DFT results

Within PBEsol on HSE06 geometries, Vac_N in wurtzite gallium mononitride (P6_3mc, No. 186) (charge +2, spin 1/2, about C3v symmetry, nucleus: Ga with 4 N at 1.93 to 2.00 Å, 5.3 Å from the atom with the most spin, mean of 3 alike) (remark: this charge is never the stable one; rough, as it's sensitive to the k-mesh; the isotropic part lacks core polarization) is found to have an isotropic hf interaction constant a of ⁶⁹Ga of 25.6 MHz and a ⁶⁹Ga anisotropic hyperfine parameter b (A∥ = a + 2b) of 1.26 MHz.